{"compound": "Ti atom at the [1-100]-axis symmetric tilt grain boundary on the (11-24) plane of hcp Ru", "system": "one solute per 0.65 nm² of boundary area", "method": "r2SCAN meta-GGA", "remark": "this method missed its lab check", "solute segregation energy to the lowest-energy site from a substitutional site in bulk Ru (negative if bound) [eV]": -0.37}